Formula & Symmetry & Case & Theory & Remark & Result \\
\hline
PdAuSn & I4mm & - & OFR2 & doubtful: it includes the strain energy of another functional's geometry & formation energy per atom -0.3 eV atom⁻¹ \\
orthorhombic GdNiO$_3$ & - & - & HISS & - & maximum atom-resolved spin moment 6.932 μ_B \\
Pt2TeSe3 & Pmc21 & - & DFT-r2SCAN & doubtful: it includes the strain energy of another functional's geometry & formation energy per atom -0.4 eV atom⁻¹ \\
CsNO$_3$Os & Pnma & Cl substitutional on O ($\mathrm{Cl_{O}}$) (3-fold site), 1 in 12 & DFT-r2SCAN & doubtful & maximum atom-resolved spin moment 0.313 μ_B \\
SrPd2ZnAl & I-4m2 & (100) surface, 4.2 Å film & DFT-r2SCAN & - & surface energy per unit area 1.0 J m⁻² \\
Ca$_2$ClCs$_2$F$_3$H$_2$ & Fmmm & - & DFT-PBEsol & - & CBM effective mass 0.60 m_e \\
(001)-oriented F$_8$SiSr$_2$ surface & C2/m & 8.7 Å film & DFT-HSE06 & - & average nearest-neighbor distance ⟨d$_{NN}$⟩ 1.902 Å; slab thickness d between the centres of the outermost atoms 6.941 Å; min. internuclear distance 1.661 Å \\
Co$_2$Ge$_4$Hf$_3$ & C2/m & Ga substitutional on Ge ($\mathrm{Ga_{Ge}}$) (3-fold site), 1 in 16 & DFT-r2SCAN & doubtful: the cells may be in different spin or electronic states, so their differences needn't come from the stated change & D(E) averaged from about 0.4 eV below to about 0.4 eV above E$_F$ 0.378 states/eV per atom; total spin magnetic moment of the cell 6.777 μ_B \\
(001)-oriented Na$_3$NbSe$_4$ surface & I$\bar{4}$3m & 7.4 Å film & AM05 & - & VBM depth below vacuum 5.9 eV \\
Nd2Ni2Al & Immm & - & HISS & - & computed bandgap energy 0.0 eV \\
(001)-oriented MoSi$_2$ surface & Pnma & 16.7 Å film & TASK & - & D(E) averaged from about 0.2 eV below to about 0.2 eV above E$_F$ 0.135 states/eV per atom \\
I$_2$SSr$_2$ & C2/m & - & B1WC & - & computed bandgap energy 4.0 eV \\
Y2SbTe & P4/mmm & - & PET-OMAD-S (machine-learned potential) & without LO-TO splitting & maximum zone-center phonon frequency (no LO-TO splitting) 181 cm⁻¹ \\
As$_2$B$_5$N$_3$ & Cm & - & OFR2 & - & computed HOMO-LUMO energy gap ΔE$_{HL}$ 0.088 eV \\
ordered Sn$_{0.5}$Ge$_{0.5}$Se$_2$ & P2/m & - & r2SCAN+D3(BJ) & - & computed bandgap energy 0.3 eV \\
LaPd$_9$Y$_2$ & P4/mmm & - & r2SCAN+D3(BJ) & - & D(E) averaged from about 0.4 eV below to about 0.4 eV above E$_F$ 0.393 states/eV per atom \\